DFT results

At the DFT (r2SCAN) level, Na2MnSnI6 (R3) shows a ΔEf of -1.11 eV/atom.

According to DFT (LDA), CaZnSn (P63mc, no. 186) (at 0.5 GPa) has a lowest ω_opt(Γ) (< 0 if imaginary) of 93.26 1/cm.